Simulation summary

| crystal | case | functional | remark | net unpaired spin inside the atomic Voronoi polyhedron [electrons] |
|---|---|---|---|---|
| ferroelectric orthorhombic hafnium oxide | oxygen–oxygen complex (O_i–O_i), charge +1, spin 1/2, about C1 symmetry, nucleus: O with 1 O at 1.32 Å and 2 Hf at 2.15 to 2.18 Å, part of the defect and with the most spin | r²SCAN on HSE06 geometries | this charge is never the stable one; the electron may be partly the host's own | 0.455 |